{"compound": "R-type WS2 homobilayer with AbA BcB stacking", "system": "with -2% biaxial strain applied, stacking notation starts at the bottom, capitals mark anions", "method": "rev-vdW-DF2", "remark": "not checked against measurements", "valence band maximum with respect to the top-surface vacuum level [eV]": -5.748, "conduction band minimum relative to the top vacuum level [eV]": -4.211}
{"compound": "monolayer PtS2 supported by a polar CuInP2S6 monolayer", "system": "√3×√3/1×1 supercell, twist angle 30°, polar layer strained to match, its polarization pointing toward PtS2, which is on its Cu side", "method": "HSE06 on r2SCAN+rVV10 geometries", "remark": "not checked against measurements", "valence band maximum relative to the vacuum above (at K in the supercell's folded zone) [eV]": -6.600, "share of the VBM partial charge density in layer 1 from the bottom [%]": 99, "share of the VBM partial charge density in layer 2 from the bottom [%]": 1, "conduction band minimum relative to the vacuum above (at 0.67 of the way from Γ to K in the supercell's folded zone) [eV]": -4.353, "layer 1 character of the conduction-band minimum (bottom layer = 1) [%]": 3, "layer 2 character of the conduction-band minimum (bottom layer = 1) [%]": 97}
{"compound": "3-layer stack of GaS in AbbA BccB CbbC stacking", "system": "stacking sequence read from the bottom up, capital letters denote anions", "method": "HSE06 on r2SCAN+rVV10 geometries", "remark": "not checked against measurements", "valence-band maximum (VBM) aligned to the vacuum above the slab (at a fraction 0.12 of the Γ→M line) [eV]": -6.357, "share of the VBM partial charge density in layer 1 from the bottom [%]": 25, "share of the VBM partial charge density in layer 2 from the bottom [%]": 52, "share of the VBM partial charge density in layer 3 from the bottom [%]": 24, "CB edge position (M point) vs. top vacuum level [eV]": -3.712, "layer 1 character of the conduction-band minimum (bottom layer = 1) [%]": 15}
{"compound": "4L MoS2 (AbA BaB AcA CaC)", "system": "stacking sequence read from the bottom up, capital letters denote anions", "method": "rev-vdW-DF2 with spin-orbit coupling", "remark": "not checked against measurements", "valence band edge Ev at the zone centre relative to the vacuum above the top surface [eV]": -5.583, "share of the VBM partial charge density in layer 1 from the bottom [%]": 6, "share of the VBM partial charge density in layer 2 from the bottom [%]": 33, "share of the VBM partial charge density in layer 3 from the bottom [%]": 48, "share of the VBM partial charge density in layer 4 from the bottom [%]": 14, "energy of the conduction band bottom at 0.53 of the Γ-to-K line with the top-side vacuum level set to zero [eV]": -4.625}
{"compound": "a 4-layer stack of InSe in AbbA CaaC AccA CaaC stacking", "system": "sites lettered from the bottom, anions in capitals", "method": "LDA", "remark": "not checked against measurements", "valence band maximum with respect to the top-surface vacuum level [eV]": -5.575, "conduction band minimum relative to the top vacuum level [eV]": -4.862}
{"compound": "Ga2S3 (monolayer, structure type α-In2Se3)", "system": "relaxed from an initially polar configuration at a biaxial strain of -1%, lower cations in fourfold and upper cations in sixfold coordination", "method": "LDA", "remark": "not checked against measurements", "valence band maximum with respect to the top-surface vacuum level [eV]": -6.849, "conduction band minimum relative to the top vacuum level [eV]": -5.207}
{"compound": "monolayer SnSe2 on monolayer ZrSe2 (parallel, AbC BcA stacking)", "system": "stacking written from the bottom layer up, anion sites capitalized, lattice mismatch fully accommodated by strain", "method": "rev-vdW-DF2", "remark": "not checked against measurements", "valence band maximum with respect to the top-surface vacuum level [eV]": -5.916, "conduction band minimum relative to the top vacuum level [eV]": -5.555}
{"compound": "monolayer WSSe (S-W-Se from bottom to top) on monolayer WSe2 with AbA BcB stacking", "system": "stacking written from the bottom layer up, anion sites capitalized, lattice mismatch fully accommodated by strain", "method": "HSE06 on r2SCAN+rVV10 geometries", "remark": "not checked against measurements", "energy of the valence band top at K measured from the vacuum level above [eV]": -4.807, "share of the VBM partial charge density in layer 1 from the bottom [%]": 100, "share of the VBM partial charge density in layer 2 from the bottom [%]": 0.00, "conduction band edge at K with respect to the vacuum level above the slab [eV]": -3.454, "layer 1 character of the conduction-band minimum (bottom layer = 1) [%]": 0.00, "layer 2 character of the conduction-band minimum (bottom layer = 1) [%]": 100}
{"compound": "antiparallel bilayer of CdI2-type CaCl2 on InSe in AbbA BaC stacking", "system": "stacking written from the bottom layer up, anion sites capitalized, lattice mismatch fully accommodated by strain", "method": "rev-vdW-DF2 with spin-orbit coupling", "remark": "not checked against measurements", "energy of the top of the valence band measured from the vacuum level on the upper side, at 0.19 of the distance from Γ to K [eV]": -6.054, "share of the VBM partial charge density in layer 1 from the bottom [%]": 96, "share of the VBM partial charge density in layer 2 from the bottom [%]": 4, "conduction band edge at Γ with respect to the vacuum level above the slab [eV]": -4.608, "layer 1 character of the conduction-band minimum (bottom layer = 1) [%]": 97, "layer 2 character of the conduction-band minimum (bottom layer = 1) [%]": 3}
{"compound": "PtS2 (top)/HfS2 (bottom) bilayer with antiparallel alignment and AbC BaC stacking", "system": "stacking written from the bottom layer up, anion sites capitalized, lattice mismatch fully accommodated by strain", "method": "r2SCAN+rVV10", "remark": "not checked against measurements", "energy of the top of the valence band measured from the vacuum level on the upper side, at 0.25 of the distance from Γ to K [eV]": -6.544, "share of the VBM partial charge density in layer 1 from the bottom [%]": 17, "share of the VBM partial charge density in layer 2 from the bottom [%]": 83, "CB edge position (M point) vs. top vacuum level [eV]": -5.356, "layer 1 character of the conduction-band minimum (bottom layer = 1) [%]": 99, "layer 2 character of the conduction-band minimum (bottom layer = 1) [%]": 1}
{"compound": "ZrS2 on GaSe (antiparallel heterobilayer, AbbA BaC stacking)", "system": "stacking written from the bottom layer up, anion sites capitalized, lattice mismatch fully accommodated by strain", "method": "r2SCAN+rVV10", "remark": "not checked against measurements", "energy of the top of the valence band measured from the vacuum level on the upper side, at 0.17 of the distance from Γ to K [eV]": -6.078, "share of the VBM partial charge density in layer 1 from the bottom [%]": 91, "share of the VBM partial charge density in layer 2 from the bottom [%]": 9, "CB edge position (M point) vs. top vacuum level [eV]": -5.241, "layer 1 character of the conduction-band minimum (bottom layer = 1) [%]": 1, "layer 2 character of the conduction-band minimum (bottom layer = 1) [%]": 99}
{"compound": "monolayer SnS2 supported by a polar CuInP2Se6 monolayer", "system": "SnS2 on the polar layer's Cu-free face, √3×√3 on 1×1 cells twisted by 30°, polar layer strained to fit with its dipole pointing away from the interface", "method": "HSE06 on r2SCAN+rVV10 geometries", "remark": "not checked against measurements", "valence band maximum relative to the vacuum above (at Γ in the supercell's folded zone) [eV]": -6.358, "share of the VBM partial charge density in layer 1 from the bottom [%]": 100, "share of the VBM partial charge density in layer 2 from the bottom [%]": 0.00, "conduction band minimum relative to the vacuum above (at M in the supercell's folded zone) [eV]": -4.925, "layer 1 character of the conduction-band minimum (bottom layer = 1) [%]": 3, "layer 2 character of the conduction-band minimum (bottom layer = 1) [%]": 97}
{"compound": "1L-SnSe2 on polar 1L-In2S3 (α-In2Se3 type)", "system": "1×1 on 1×1, polar layer lattice-matched by strain and polarized toward SnSe2, contact on its tetrahedral side", "method": "rev-vdW-DF2 with spin-orbit coupling", "remark": "not checked against measurements", "valence band edge Ev at the zone centre relative to the vacuum above the top surface [eV]": -5.706, "share of the VBM partial charge density in layer 1 from the bottom [%]": 100, "share of the VBM partial charge density in layer 2 from the bottom [%]": 0.00, "CB edge position (M point) vs. top vacuum level [eV]": -5.426, "layer 1 character of the conduction-band minimum (bottom layer = 1) [%]": 5, "layer 2 character of the conduction-band minimum (bottom layer = 1) [%]": 95}
{"compound": "an SnS-type monolayer of SnTe", "system": "at -2% strain along the zigzag axis with the other axis held, relaxed from a polar start", "method": "PBEsol with spin-orbit coupling", "remark": "not checked against measurements; it has no polar well", "valence band maximum relative to the vacuum above (at 0.80 of the way from Γ to X) [eV]": -3.746, "energy of the conduction band bottom at 0.80 of the Γ-to-Y line with the top-side vacuum level set to zero [eV]": -3.542}
{"compound": "a bilayer of WSSe (S-W-Se from the bottom) on MoSSe (S-Mo-Se from the bottom) in AbA BcB stacking", "system": "sites lettered from the bottom, anions in capitals, strained to a common lattice", "method": "rev-vdW-DF2 with spin-orbit coupling", "remark": "not checked against measurements", "valence band edge Ev at the zone centre relative to the vacuum above the top surface [eV]": -4.700, "share of the VBM partial charge density in layer 1 from the bottom [%]": 69, "share of the VBM partial charge density in layer 2 from the bottom [%]": 31, "energy of the conduction band bottom at 0.55 of the Γ-to-K line with the top-side vacuum level set to zero [eV]": -3.673, "layer 1 character of the conduction-band minimum (bottom layer = 1) [%]": 17, "layer 2 character of the conduction-band minimum (bottom layer = 1) [%]": 83}
{"compound": "an antiparallel bilayer of BN in Ab Cb stacking", "system": "sites lettered from the bottom, anions in capitals", "method": "r2SCAN+rVV10", "remark": "not checked against measurements", "energy of the top of the valence band measured from the vacuum level on the upper side, at 0.98 of the distance from Γ to K [eV]": -6.066, "share of the VBM partial charge density in layer 1 from the bottom [%]": 50, "share of the VBM partial charge density in layer 2 from the bottom [%]": 50, "conduction band edge at K with respect to the vacuum level above the slab [eV]": -1.247, "layer 1 character of the conduction-band minimum (bottom layer = 1) [%]": 50, "layer 2 character of the conduction-band minimum (bottom layer = 1) [%]": 50}